{"compound": "gas-phase reaction Si(CH3)3(NHSi(CH3)3) + HOSiH2OSiH2OH → Si(CH3)3(OSiH2OSiH2OH) + Si(CH3)3(NH2)", "system": "second reactant: a molecular model of a pair of neighbouring silanols; surface modeled: silica", "method": "ωB97X-D3(BJ)", "H-O Mayer bond order (longer reacting bond in the second reactant)": 0.93}